Simulation summary

Si at the Σ13 (320)[001] symmetric tilt grain boundary in fcc Cu, substituting for Cu, 4.34 solute atoms per nm² by r2SCAN + Landauer transport (remark: this method missed its lab check on pure metals' clean boundaries; may not be converged) => segregation-induced change in GB specific resistance 0.214 fΩ m², area-specific resistance 0.331 fΩ m², electron reflection coefficient R (mean) 27.8 %, area-normalized Landauer conductance 0.8405 ×10¹⁵ S/m²